## Hf2 N2 S1 (P-3m1), H in an interstitial position (H_i), optimal growth conditions for forming the defect
r2SCAN with HSE06 band edges results
defect formation energy with E_F halfway between the VBM and CBM: 1.42 eV

## (111) antiperovskite Fe3SnC surface, top layer a half-occupied layer of C, then Fe3Sn
DFT-r2SCAN results
azimuthally averaged tensile surface stress: 1.7 N/m

## Lu2SiO5 (P21/c), Mg on Lu's site, site 4e at 0.03 0.12 0.23
DD-RSH-CAM results
remark: further charges may be stable
(+/0) CTL above the VBM: 1.52 eV
(+/0) CTL below the CBM: 6.48 eV
(0/−) CTL above the VBM: 1.79 eV
(0/−) CTL below the CBM: 6.21 eV

## (101) Ag1 Ti2 surface (I4/mmm), top layer Ag, then Ti and, on the other side, top layer Ti, then Ti
DFT-r2SCAN results
surface energy averaged over both terminations: 2.09 J m⁻²
mean direction-averaged surface stress (tensile positive): 1.9 N/m

## (311) Lu2 O4 Zn1 surface (C2/m), top layer ZnO (out of ZnO4), then 3 O (out of ZnO4) and 2 Lu, from the bulk band edges
DFT-r2SCAN results
electron affinity χ: 2.77 eV

## m-HfO2, Ca–Ba defect pair (Ca_Hf–Ba_Hf)
DFT-HSE06 results
μ_spin(q = -4): 0 μ_B

## zircon ScVO4, vanadium self-interstitial
r2SCAN with HSE06 band edges results
remark: further charges may be stable
(2+/+) CTL above the VBM: 3.26 eV
(2+/+) CTL below the CBM: 0.90 eV

## N2 O1 Si2 (Cmc21), vacancy–C defect pair (V_O–C_N)
PBE0 results
remark: at or just beyond a band edge in HSE06
(2−/3−) CTL above the VBM: 7.12 eV
(2−/3−) CTL below the CBM: 0.24 eV

## (010) Al1 B3 Ca1 O7 surface (Cmme), top layer CaO, then BO, from the bulk band edges
DFT-HSE06 results
VBM depth below vacuum: 6.54 eV

## InGa3O6 (P-1), F on O's site, site 2i at 0.24 0.32 0.4, in the growth that favours it most
r2SCAN with HSE06 band edges results
E_form at the VBM (q = +1): -2.82 eV
E_form at the VBM (q = 0): 0.91 eV

## (11-2) B3 Be2 K1 O7 surface (C2/c), top layer KBeO, then Be, from the bulk band edges
DFT-r2SCAN results
electron affinity χ: 0.65 eV

## monoclinic Ag2CO3
r2SCAN with HSE06 band edges results
n-type pinning energy below the conduction band minimum: 0.55 eV

## Sr6Y2Al4O15 (C2), (001) surface, ending in half a plane of Sr over O, from the bulk band edges
DFT-r2SCAN results
VBM depth below vacuum: 3.97 eV

## Ca2 In1 N1 (Cmcm), neutral In-site vacancy (V_In), indium chemical potential at its upper limit
DFT-r2SCAN results
ΔE_f: 1.37 eV

## (010) orthorhombic MgSiN2 surface, top layer N, then MgSi
DFT-r2SCAN results
change in distance of the outermost N atoms from the slab midplane on relaxation: -0.02 Å

## LaNbO4 (I41/a), Zr on La's site, in the growth that favours it most
r2SCAN with HSE06 band edges results
remark: further charges may be stable
E_form at the VBM (q = +1): -3.10 eV
E_form at the VBM (q = 0): 1.54 eV